First-principles data

| crystal | system | method | remark | integrated spin magnetization in the atom's Voronoi volume [electrons] | p-orbital spin population in the atom's PAW sphere [electrons] | Nd↑ − Nd↓ in the atom's PAW sphere [electrons] |
|---|---|---|---|---|---|---|
| monoclinic hafnium(IV) oxide | complex of a vacancy on the hafnium sublattice and a tungsten atom occupying a hafnium lattice site, charge -1, spin 1/2, about C1 symmetry, nucleus: Hf with 7 O at 2.04 to 2.24 Å, 2.22 Å from the atom with the most spin | DFT-HSE06 | this charge is never the stable one | -0.009 | -0.001 | -0.009 |